* InGaZnO4 in the amorphous state, In atom (bonded to 6 O; to 5 O without the defect; 3.36 Å from the defect) at an O vacancy (charge +2; the missing O was bonded to 1 In, 1 Ga and 1 Zn; nearest metals Zn at 2.0 Å, Ga at 2.3 Å, In at 2.5 Å, Ga at 3.1 Å and Ga at 3.3 Å): LAK on r²SCAN geometries (remark: such values missed their lab check, which had only other elements; a learned potential made the glass) ¹¹⁵In nuclear quadrupole coupling constant (C_Q) 122 MHz